Calculated properties

gaseous Rh(N(CH3)2)F5 by r2SCAN-D4//ωB97X-D3(BJ) (remark: spin-contaminated) → energy of the quartet relative to the doublet 23.0 kJ/mol
gaseous Rh(OOH)F5 by r2SCAN-D4//ωB97X-D3(BJ) (remark: spin-contaminated; a ground state's spin is unsure; a species has a lower, rearranged form) → energy of the quartet relative to the doublet -3.6 kJ/mol